compound, system, functional, remark, thermochemical threshold energy at 0 K [eV]
gas-phase electron-attachment dissociation of SiF3[N(SiMe3)2] into SiF3 + [N(SiMe3)2]⁻, hmds: bis(trimethylsilyl)amido, ωB97M-V//ωB97X-D3(BJ), not checked against measurements, 2.85